Simulation summary

1. atomic O adsorbed on Al-terminated RuAl(100) precovered with 14.0 O per nm², 1.07 nm² cell: RPBE//rev-vdW-DF2 (remark: the same calculation in rev-vdW-DF2 missed its lab check on clean surfaces; the surface itself rearranges; the layer rearranges into a lower form than its reference; may include a further rebuilding of the surface) formation energy ΔEf with respect to gaseous H2O and H2 -1.03 eV, E_ads − E_ads(clean surface), positive if weaker -0.20 eV
2. CH3CCCCH3 on Mo(110): r2SCAN+rVV10//rev-vdW-DF2 (remark: the same calculation in rev-vdW-DF2 missed its lab check) formation energy ΔEf with respect to gaseous CH4 and H2 3.33 eV
3. tailed-C7 adsorbed on Ru(10-15), tailed-C7: a ring of six bare carbon atoms with a seventh on it: optB88-vdW//rev-vdW-DF2 (remark: the same calculation in rev-vdW-DF2 missed its lab check) formation energy ΔEf with respect to gaseous CH4 and H2 10.68 eV
4. Ti(CH3)2(NH3)Cp2 adsorbed on N/Ti-terminated TiN(100): rev-vdW-DF2 (remark: this method missed its lab check) E_f (vs. Ti(s), CH4(g), NH3(g), H2(g)) 10.55 eV
5. CH2C(CH2)N adsorbate on the Ni/Si-terminated NiSi(111) slab with a pre-existing Si adlayer of 13.0 atoms nm⁻², 1.16 nm² cell: r2SCAN+rVV10//rev-vdW-DF2 (remark: the same calculation in rev-vdW-DF2 missed its lab check on clean surfaces) E_f [CH4(g)/NH3(g)/H2(g) reference] 2.76 eV
6. Al(CH3)Cl adsorbed on Al-terminated θ-CuAl2(001): r2SCAN+rVV10//rev-vdW-DF2 (remark: the same calculation in rev-vdW-DF2 missed its lab check) E_f (vs. Al(s), CH4(g), HCl(g), H2(g)) -1.43 eV
7. CH adsorbed on Al-terminated γ-TiAl(110): RPBE//rev-vdW-DF2 (remark: the same calculation in rev-vdW-DF2 missed its lab check) formation energy ΔEf with respect to gaseous CH4 and H2 1.13 eV
8. N2 as a molecular interstitial in an amorphous oxide with cation composition In:Zn = 1:2, at a site beside a void where it rests at charge 0 as an N2 molecule, with N bonded to no metal, and N bonded to Zn at 2.39 Å, Fermi level at the conduction band minimum, against N2 gas: DD-PBE0 (remark: a learned potential made the glass; not checked against measurements; without dispersion; one site in one model; includes a lasting rearrangement of the glass) formation energy in charge state 0 1.72 eV
9. Ti(N(CH3)2)2Cp adsorbed on Si-terminated C54-TiSi2(111): optB88-vdW//rev-vdW-DF2 (remark: the same calculation in rev-vdW-DF2 missed its lab check) E_f (vs. Ti(s), CH4(g), NH3(g), H2(g)) 5.86 eV
10. fluorine interstitial in low-density a-InGaZnO4 with a density of 4.75 g cm⁻³, mean over sites, Fermi level at the conduction band minimum, against ½F2: DD-PBE0 (remark: a learned potential made the glass; not checked against measurements) formation energy in charge state -1 -4.10 eV
11. O2 as a molecular interstitial in an amorphous oxide with cation composition In:Ga = 1:1, at a site beside a void where it rests at charge 0 as a triplet O2 molecule, with O bonded to no metal, and O bonded to In at 2.44 Å, Fermi level at the conduction band minimum, against O2 gas: DD-PBE0 (remark: a learned potential made the glass; not checked against measurements, and a related check on crystals missed; without dispersion; one site in one model) formation energy in charge state 0 1.31 eV, formation energy in charge state -1 -0.23 eV, formation energy in charge state -2 -1.11 eV
12. F_i defect in amorphous Ga-Zn oxide, cation ratio Ga:Zn = 2:1, at a site where it rests at charge -1 as a fluoride ion, with F bonded to Ga at 1.87 Å, Fermi level at the conduction band minimum, against ½F2: r²SCAN (remark: a learned potential made the glass; not checked against measurements; one site in one model) formation energy in charge state -1 -3.54 eV
13. one H sitting in an O vacancy of amorphous Ga-Zn oxide having Ga:Zn = 1:1, mean over sites, Fermi level at the conduction band minimum, against ½O2 and ½H2: HSE06 (remark: a learned potential made the glass; not checked against measurements; some of its traps are shallow in r2SCAN, and may ionise in a larger cell) formation energy in charge state -1 4.23 eV
14. CH3CH(CH3)NCHCNC(CH2)CH2 on Ni(111): optB88-vdW//rev-vdW-DF2 (remark: the same calculation in rev-vdW-DF2 missed its lab check) E_f [CH4(g)/NH3(g)/H2(g) reference] 7.28 eV
15. CH3C(CH2)NCH adspecies on the Si termination of CoSi2(111): optB88-vdW//rev-vdW-DF2 (remark: the same calculation in rev-vdW-DF2 missed its lab check) E_f [CH4(g)/NH3(g)/H2(g) reference] 4.17 eV
16. CH3C adsorbate on a Mo/Si-terminated (110) slab of tetragonal MoSi2: r2SCAN+rVV10//rev-vdW-DF2 (remark: the same calculation in rev-vdW-DF2 missed its lab check) formation energy ΔEf with respect to gaseous CH4 and H2 1.08 eV
17. Cl_i in a-In-Ga-Zn-O (In:Ga:Zn = 1:3:6), at a site where it rests at charge -1 as a chloride ion, with Cl bonded to Zn at 2.28 Å, Zn at 2.34 Å, Fermi level at the conduction band minimum, against ½Cl2: DD-PBE0 (remark: a learned potential made the glass; not checked against measurements; one site in one model) formation energy in charge state -1 -1.39 eV
18. CHCC adsorbed on the N-terminated (10-11) surface of ε-TaN: RPBE//rev-vdW-DF2 (remark: the same calculation in rev-vdW-DF2 missed its lab check) formation energy ΔEf with respect to gaseous CH4 and H2 4.24 eV
19. incoming H atom adsorbed on Ir(111) with 7.8 Si per nm² already on the surface, 1.03 nm² cell: r2SCAN+rVV10//rev-vdW-DF2 (remark: the same calculation in rev-vdW-DF2 missed its lab check on clean surfaces) formation energy relative to H2(g) -0.63 eV, E_ads − E_ads(clean surface), positive if weaker -0.01 eV
20. Mo((CH3)3CNH)((CH3)3CN)(NH2) adsorbed on Mo/N-terminated β-Mo2N(001): r2SCAN+rVV10//rev-vdW-DF2 (remark: the same calculation in rev-vdW-DF2 missed its lab check; the program warned about an electronic state) E_f (vs. Mo(s), CH4(g), NH3(g), H2(g)) 2.56 eV
21. one N atom replacing one O atom in amorphous In-Zn oxide (In:Zn atomic ratio 1:1), at an O site originally bonded to Zn at 1.93 Å, In at 2.11 Å, In at 2.13 Å, In at 2.62 Å, Fermi level at the conduction band minimum, against ½N2 and ½O2: HSE06 (remark: a learned potential made the glass; not checked against measurements, and a related check on crystals missed; one site in one model) formation energy in charge state +1 5.27 eV, formation energy in charge state -1 4.04 eV
22. CHC on O-precovered Rh(111) (6.0 O/nm²), 1.01 nm² cell: optB88-vdW//rev-vdW-DF2 (remark: the same calculation in rev-vdW-DF2 missed its lab check on clean surfaces) formation energy ΔEf with respect to gaseous CH4 and H2 3.37 eV, E_ads − E_ads(clean surface), positive if weaker 0.80 eV
23. O_i in a-In-Ga-Zn-O (In:Ga:Zn = 1:1:4), at a site where it rests at charge 0 as a peroxide ion, with O bonded to Zn at 2.02 Å, Zn at 2.06 Å, In at 2.62 Å, and O bonded to Zn at 2.03 Å, Zn at 2.05 Å, Zn at 2.10 Å, Fermi level at the conduction band minimum, against ½O2: r²SCAN (remark: a learned potential made the glass; not checked against measurements, and a related check on crystals missed; one site in one model) formation energy in charge state 0 0.59 eV, formation energy in charge state -2 -0.54 eV
24. chlorine substituting for oxygen in amorphous Ga2O3, at an O site originally bonded to Ga at 1.86 Å, Ga at 1.94 Å, Ga at 2.05 Å, Ga at 2.08 Å, Fermi level at the conduction band minimum, against ½Cl2 and ½O2: HISS (remark: a learned potential made the glass; not checked against measurements; one site in one model; includes a lasting rearrangement of the glass; a lower form of another sort isn't counted) formation energy in charge state +1 3.71 eV